Simulation summary

| Compound | Symmetry | Case | Functional | Remark | Result |
|---|---|---|---|---|---|
| KRh2B2H | P4/mmm, tetragonal | (0 0 1) surface plane | r²SCAN | - | E_surf 0.37 J m⁻² |
| Ir/Re/Ru(0001) at +1.5% strain, 150 °C, 100 Pa | - | - | RPBE | counted from water less hydrogen | ΔE(O*) 1.22 eV |
| Li2BaO2 | I4/mcm, tetragonal | - | evGW0 from r²SCAN | - | evGW0 direct band gap 5.52 eV |
| ThSnTe3 | Pnma | In on Sn's site | r²SCAN+rVV10, against HSE06's band edges | - | donor depth below Ec 1.23 eV; acceptor ionization energy 0.52 eV; energy separation between the deepest defect level and the nearest band edge 0.52 eV |
| CuZrTe2 | P-3m1, trigonal | - | r²SCAN+rVV10 | - | ρ 7.38 g/cm3; cohesive energy 4.39 eV/atom; D(EF) 0.49 per eV per atom |
| InTe2 | R-3m, rhombohedral | - | r²SCAN+rVV10 | - | atomic volume 36.1 A^3/atom |
| Ce2N2Te | P-3m1, trigonal | - | r²SCAN+rVV10 | - | atomic volume 20.1 A^3/atom |
| beta-mercury(II) chromate | - | - | r²SCAN+rVV10 | - | atomic volume 14.6 A^3/atom |
| CsIr2Pt2Ga4 | P4/mmm, tetragonal | - | r²SCAN+rVV10 | - | ΔHf -0.33 eV/atom |
| HO-Si-O-Si(O)(O)-NH2 dimer structure at a strain of +0.5% | - | - | VASP (PBE, half hole) | - | core-level shift (CLS) of O 1s -0.46 eV; Si 2p CLS (right atom) 3.82 eV |
| BaBeSe2 | C2/c, monoclinic | - | HSE06 | - | theoretical band-gap energy 2.96 eV |
| Sr2HfO4 | Pbca | - | DD-r²SCANH with spin-orbit coupling | - | theoretical band-gap energy 6.92 eV |